Computed values

N₂H₄(ads) on PhEt/Mo(321) (PhEt coverage 1.2 nm⁻²) (1.67 nm² cell, PhEt: ethylbenzene) was studied in rev-vdW-DF2, where its net Bader charge on the adsorbate equals 0.01 e, its work function change on adsorption equals -0.41 eV and its highest harmonic wavenumber of the adsorbate equals 3397 cm-1. MoO₂Br₂ on the Si-terminated tetragonal MoSi₂(112) surface at an initial Br coverage of 6.5 atoms/nm² (1.24 nm² cell) was studied in rev-vdW-DF2 (remark: the surface itself rearranges; it may split as it lands; the layer has a lower arrangement that the search missed), where its net Bader charge on the adsorbate equals -2.46 e, its work function change on adsorption equals -0.13 eV and its highest harmonic wavenumber of the adsorbate equals 653 cm-1. Within rev-vdW-DF2, Cp adsorbed on Si-terminated HfSi(210) (axes b < c < a) is found to have a net Bader charge on the adsorbate of -0.52 e, a work function change on adsorption (one adsorbate per 1.07 nm²) of -0.26 eV and a highest harmonic wavenumber of the adsorbate of 3154 cm-1. AlH(CH3)2 adsorbed on Al/Sc-terminated Al3Sc(111) precovered with 5.2 I per nm² (1.16 nm² cell) was studied in rev-vdW-DF2 (remark: an adsorbed state may be short-lived), where its net Bader charge on the adsorbate equals -0.07 e, its work function change on adsorption equals -0.06 eV and its highest harmonic wavenumber of the adsorbate equals 3032 cm-1. Within rev-vdW-DF2, CHCHCHCHCO adsorbed on Pt(111) is found to have a net Bader charge on the adsorbate of -0.09 e, a work function change on adsorption (one adsorbate per 1.29 nm²) of -0.50 eV and a highest harmonic wavenumber of the adsorbate of 2985 cm-1. atomic H adsorbed on Ru(10-15) precovered with 1.2 dmbd per nm² (1.69 nm² cell, dmbd: 2,3-dimethylbutadiene) was studied in rev-vdW-DF2, where its net Bader charge on the adsorbate equals -0.29 e, its work function change on adsorption equals 0.04 eV and its highest harmonic wavenumber of the adsorbate equals 1283 cm-1. Within rev-vdW-DF2, SiH3SiH2 adsorbed on Si-terminated Mo3Si(110) precovered with 17.0 O per nm² (1.35 nm² cell) (remark: the surface itself rearranges; the layer rearranges into a lower form than its reference; the layer has a lower arrangement that the search missed; the search may have missed a lower arrangement of the layer; may include a further rebuilding of the surface) is found to have a net Bader charge on the adsorbate of 0.52 e, a work function change on adsorption of -0.58 eV and a highest harmonic wavenumber of the adsorbate of 2199 cm-1. Within r2SCAN+rVV10, MoO₂Cl₂ adsorbed on Cu(100) with 0.5 ML Cl in fourfold hollow sites, c(2×2) (coverage 0.99 per nm², intact) is found to have a net Bader charge on the adsorbate of -0.02 e and a work function change on adsorption of 0.19 eV.